{"compound": "Rh8Fe", "space_group": "I4/mmm", "method": "r2SCAN-L", "density of states within about 0.2 eV of the Fermi energy [states/eV per atom]": 1.272, "spin polarisation of the electronic states near the Fermi level [%]": 20.14, "highest spin magnetic moment among all atomic sites [Bohr magnetons]": 2.755}
{"compound": "orthorhombic Co6PdNi", "space_group": "Pmm2", "method": "MACE-MPA-0 (machine-learned potential)", "remark": "without LO-TO splitting", "top zone-centre optical mode [cm-1]": 281}